First-principles data

| compound | space group | method | result |
|---|---|---|---|
| Ti8Nb | I4/mmm | r²SCAN | shear modulus 31.8 GPa; E 87.6 GPa; Poisson ratio 0.38; ρ 5.04 g/cm^3; K 118 GPa; universal elastic anisotropy index 4.3 |
| K₂Ge₄O₇ | P-3m1 | r²SCAN | EFG Vzz (K) 0.87 ×10²¹ V/m²; EFG asymmetry parameter η at the K site 0.00; absolute value of eQV_zz/h at the potassium nucleus 1.27 MHz; highest K NQR frequency 0.636 MHz |